Computed values

r2SCAN meta-GGA gives BaMg2Zn2 (I4/mmm) an absolute value of eQV_zz/h at the magnesium nucleus of 2.65 MHz, a max. NQR freq. (Mg) of 0.794 MHz, a V_zz(Zn) of -2.48 ×10²¹ V/m², a Zn-site field-gradient asymmetry parameter of 0.00, an absolute value of eQV_zz/h at the zinc nucleus of 7.31 MHz and a max. NQR freq. (Zn) of 2.19 MHz.
r2SCAN meta-GGA gives Y2Mg3Au9 (C222) an electronic density of states at the Fermi level N(E_F) of 0.39 per eV per atom.